Computed values

According to DFT-PBEsol, the band of the twist of NH2 bonded to two Hf (one mode per cell) at the reacting site after the step N-H* + MoO2Cl2 → N-MoO2Cl* + HCl on aminated m-HfO2(001) (bridging NH2: 3.8 nm⁻², bridging OH: 3.8 nm⁻²) (1.1 nm² cell) (remark: not checked against measurements; the product may have lower forms) has an infrared intensity (per cell, field normal to the surface) of 0.6 km/mol.
At the LAK ΔSCF on r²SCAN geometries level, the metal atom (of those within 4 Å) whose 1s level changes most at interstitial H (charge +1) in a-InGaZnO (In:Ga:Zn = 2:1:1) (remark: not checked against measurements; a learned potential made the glass; some sites aren't minima in HSE06; some sites include a lasting rearrangement of the glass) shows a scatter (1σ) of the core-level Zn 2p binding-energy shift (over 7 sites where that is Zn) of 0.23 eV.
According to r²SCAN on r²SCAN+rVV10 geometries, an N atom (in C4H12NSi; bonded to H, C and Si, and to Ti of the surface) of the adsorbed product of the step SiH2(NHtBu)2 → SiH2(NHtBu)* + NHtBu* on bare (100) face of TiN (coverage 0.86 per nm²) (remark: the program warned about the relaxation's electronic state; the product may have lower forms; the hole is probably overscreened in this small cell) has a Bader charge of N (with the core hole, counting its charge) of -1.44 e and an adsorbate's gain of Bader electrons with the core hole (which overstates the charge transfer) of 0.55.
At the r²SCAN-D4//ωB97X-D3(BJ) level, the gas-phase ligand exchange Co(tmeda)Cl2 + Al(CH3)3 → Co(tmeda)(CH3)Cl + Al(CH3)2Cl (tmeda: tetramethylethylenediamine) (remark: not checked against measurements) shows a reaction enthalpy at 298 K of 24.4 kJ/mol.
At the ωB97X-D3(BJ) level, the first-order saddle point along the gas-phase oxidative-addition pathway from RuCl2(CO)2 + CH3OH to RuH(CH3O)Cl2(CO)2 (singlet path) shows a O-H distance (breaking bond) of 1.58 Å, a O-H Mayer bond order (breaking bond) of 0.22, a Ru-O distance (forming bond) of 1.97 Å, a Ru-O Mayer bond order (forming bond) of 0.62, a Ru-H distance (forming bond) of 1.58 Å and a Ru-H Mayer bond order (forming bond) of 0.66.
According to DFT-r2SCAN, diamond (Fd-3m) with Bi on 3.12% of the C sites (5.5×10²¹ cm⁻³) (periodic array of neutral dopants, at the undoped r2SCAN lattice, no spin-orbit coupling) (remark: not checked against measurements) has a calculated band gap of the undoped host of 4.331 eV.
According to r²SCAN+rVV10, the reaction O-H* + O-AlBr2* → (O)2AlBr* + HBr (later ligand exchange; following O-H* + AlBr3 → O-AlBr2* + HBr; the grafted Al is bonded to one O and one OH of the surface) on amorphous SiO2 with 4.1 OH per nm² (1.45 nm² cell) (remark: one patch of a glass that a learned potential made) has a zero-point correction to the activation barrier of -0.11 eV.
According to LC-ωPBE-D3(BJ)/SMD//B3LYP-D4, the wet-etch step in which OH⁻(aq) breaks the Si-Si bond of Si(OH)3-Si(SiH3)2GeH3 (cluster model of SiGe) (3 further explicit waters, etchant at 1 mol/L, associative path) (remark: this method missed its lab check) has a Gibbs energy of the reactant complex relative to the separated reactants (25 °C) of -15.7 kJ/mol, a Gibbs energy of the first transition state relative to the separated reactants (Si-O forms and H transfer, 25 °C) of 41.1 kJ/mol, a Gibbs energy of the first intermediate relative to the separated reactants (adduct, 25 °C) of 11.1 kJ/mol, a Gibbs energy of the second intermediate relative to the separated reactants (with the bond broken and a new group on the center, 25 °C) of -35.3 kJ/mol, a Gibbs energy of the third transition state relative to the separated reactants (H transfer, 25 °C) of -20.3 kJ/mol and a Gibbs energy of the product complex relative to the separated reactants (25 °C) of -91.7 kJ/mol.
According to HSE06 on r²SCAN geometries, a Zn atom (with a share of the trapped electrons; neighbours O at 1.98, 2.02 and 2.10 Å; nearest metal Ga at 2.47 Å; 1.61 Å from the defect) at an O vacancy with one H 3.9 Å away (charge -1; as H on metal; the missing O was bonded to 1 Ga and 3 Zn; the metals nearest to the vacant site are Ga at 1.6 Å, Zn at 1.6 Å, Ga at 2.0 Å, Ga at 3.2 Å and Ga at 3.3 Å) in a-InGaZnO (In:Ga:Zn = 1:3:2) (remark: such values missed their lab check; a learned potential made the glass; it may ionize in a larger cell; metals trap two of the electrons, and in HSE06 such forms are almost never as stable as charge +1) has a quadrupole coupling C_Q of ⁶⁷Zn of 26.2 MHz and a field-gradient asymmetry η of 0.22.
According to rev-vdW-DF2//r²SCAN+rVV10, the reaction Si(SiH3)4(g) + H* → Si(SiH3)3* + SiH4(g) (exchange with a surface group; the two bonds swap partners) at a surface Ge atom on H-covered Ge(001)-2×1 (2.56 nm² cell) (remark: not checked against measurements) has an adsorption energy before reaction (negative if bound) of -0.52 eV and a reaction energy (from the separated reactants to the separated products) of -0.72 eV.
According to DFT-r2SCAN, interstitial H at the Σ3 (111)[1-10] symmetric tilt grain boundary in diamond-cubic Si (most stable interstitial site, charge 0, one solute atom per 1.16 nm²) (remark: not checked against measurements) has a segregation energy from an interstitial site in bulk Si (negative if bound) of -0.04 eV.
At the RPBE on rescaled r²SCAN geometries level, Br at a vacancy trap on the C sublattice of cubic TaC in Fm-3m, #225 (remark: not checked against measurements; the small cell strains the interstitial, raising its energy) shows a log10 of the vacancies per host atom needed to trap half of the Br (100 °C) of -70.1, a log10 of the vacancies per host atom needed to trap half of the Br (400 °C) of -38.5 and a log10 of the vacancies per host atom needed to trap half of the Br (800 °C) of -23.9.
According to ωB97X-D3(BJ), the gas-phase oxidative addition of SiH2Cl2 to RuCl4 to form Ru(SiH2Cl)Cl5 has a Si-Cl distance (reacting bond in the second reactant) of 2.04 Å, a Si-Cl Mayer bond order (reacting bond in the second reactant) of 1.18 and a Hirshfeld charge on the Si in the second reactant of 0.35 e.
According to DFT-r2SCAN, an O atom (bonded to 3 In; 2.85 Å from the defect) at an O vacancy holding two H (charge +2; as one H on metal and a hydroxyl; the missing O was bonded to 3 In; nearest metals In at 2.1 Å, In at 2.1 Å, In at 2.2 Å, In at 3.0 Å and In at 3.5 Å) in a-InGaZnO (In:Ga:Zn = 4:1:1) (remark: such values missed their lab check; a learned potential made the glass; the structure isn't a minimum in HSE06; the sign means little, as η is near 1) has a quadrupole coupling C_Q of ¹⁷O of 3.55 MHz and a field-gradient asymmetry η of 0.93.
According to DFT-r2SCAN, monoclinic P21/c ZrO2 co-doped with Sr (6.25%) and W (6.25%) on the cation sublattice (stress-free, one quasi-random Zr28Sr2W2O64 cell) has a mean static permittivity (at fixed strain) of 22.7, a lowest principal static permittivity (at fixed strain) of 18.1, a middle principal static permittivity (at fixed strain) of 23.9 and a highest principal static permittivity (at fixed strain) of 26.1.
According to r²SCAN+rVV10, a surface N atom (bonded to Si, and to S of the adsorbate; 1.1 Å above the adsorbate-free surface's top heavy atom; one of 2 alike) beside reacted SF6 (split into F2S (on N) and 4 × F (on Si)) on clean β-Si3N4(0001) surface (coverage 0.67 per nm²) (remark: the surface is metastable, as it has a lower form; other products may be lower) has a bond length N-Si of 1.71 Å and a bond length N-S (to the adsorbate) of 1.47 Å.
According to r²SCAN+rVV10, the band of the in-plane vibration of H bonded to three Mo (mixed with the up-and-down vibration of H bonded to three Mo; 2 modes per cell) at the reacting site after the step Me* → CH2* + H* (earlier: Me is adsorbed alone) on bare Mo(110) surface (1.1 nm² cell) (remark: such values missed their lab check in r2SCAN+rVV10; the product may have lower forms) has a harmonic wavenumber (intensity-weighted mean) of 807 cm-1 and a harmonic wavenumber with D in place of H of 572 cm-1.
According to ωB97M-V//r²SCAN+rVV10, the ligand transfer F* + PCl3 → Cl* + PFCl2, which hands Cl to a top Ga atom (originally bonded to 3 F and 2 O) on β-Ga2O3(010) slab with a fluorinated surface holding 11.6 F per nm² (1.37 nm² cell) (remark: not checked against measurements; the surface is metastable, as it has a lower form) has an energy of the most strongly bound state found (relative to the separated reactants) of -1.46 eV and a reaction energy (from the most strongly bound state found to the separated products) of 0.73 eV.
At the r²SCAN ΔSCF on r²SCAN+rVV10 geometries level, a surface Rh atom (bonded to 9 Rh, and to N of the adsorbate; 0.1 Å above the adsorbate-free surface's top heavy atom; one of 2 alike) beside the adsorbed product of the step NH2* → NH* + H* (earlier: NH2 is adsorbed alone) on bare Rh(111) (coverage 1.01 per nm²) (remark: the product may have lower forms) shows a core-level Rh 3d5/2 binding energy (from the Fermi level, calibrated to one measured line) of 307.18 eV, a core-level Rh 3d5/2 binding-energy shift (relative to the substrate's own line) of -0.04 eV, an initial-state part of the Rh 3d5/2 shift (relative to the substrate's own line) of -0.18 eV and a final-state (screening) part of the Rh 3d5/2 shift (relative to the substrate's own line) of 0.14 eV.
According to r²SCAN+rVV10, one Kr atom in glassy MgSiO3 (at one cell's lowest site, centred 2.33 Å from the nearest atom of the undisturbed glass, closest contact Kr to O 2.74 Å, at rest) (remark: a learned potential made the glass; bonds of the glass change) has a Bader charge of Kr of 0.00 e, a largest displacement of an atom of the glass of 1.40 Å, a strain energy of the glass of 0.38 eV and a strain energy that stays once the gas is removed of 0.10 eV.
According to r²SCAN+rVV10//rev-vdW-DF2, the reaction Ru(CH3)Cp(CO)2* → Ru(CH2)Cp(CO)2* + H* on Ru(0001) precovered with 7.5 CO per nm² (1.59 nm² cell) (remark: the same calculation in rev-vdW-DF2 missed its lab check on clean surfaces' barriers) has an activation barrier from the adsorbed reactant of 0.37 eV, an energy of the transition state relative to the gas-phase reactant of -2.60 eV and an energy of the transition state less that on the clean surface, both relative to the gas of 0.48 eV.
At the DFT-r2SCAN level, a Zn atom (bonded to 4 O; 3.67 Å from the defect) at an O vacancy holding one H (charge +1; as H on metal; the missing O was bonded to 4 Zn; nearest metals Zn at 1.9 Å, Zn at 2.0 Å, Zn at 2.1 Å, Zn at 2.7 Å and Zn at 3.4 Å) in amorphous In-Zn oxide (In:Zn = 1:3) (remark: such values missed their lab check; a learned potential made the glass) shows a quadrupole coupling C_Q of ⁶⁷Zn of -13.3 MHz and a field-gradient asymmetry η of 0.52.
At the r²SCAN+rVV10 with PBEsol's Born charges and ε∞ level, perovskite BaTiO3 with 4 Nd for Ba and 4 Al for Ti in 8 formula units (one quasi-random cell, stress-free, space group Cc, pseudocubic axes a ≤ b ≤ c, single domain at 0 K and fixed strain) (remark: this method missed its lab check) shows a lowest principal static permittivity of 49.6, a middle principal static permittivity of 57.3 and a highest principal static permittivity of 77.6.
According to BEEF-vdW on rescaled rev-vdW-DF2 geometries, In substituting for one Mo atom at a depth of 1.7 Å in Si-terminated hexagonal MoSi2(10-11) (In relaxes off the site) (remark: the same calculation in rev-vdW-DF2 missed its lab check on pure metals) has a substitution energy (In taken from gaseous InH3 minus 3/2 H2, Mo returned to solid Mo) of -0.09 eV and a segregation energy (from the like site 4.6 Å deep, negative if this site is favored) of -2.91 eV.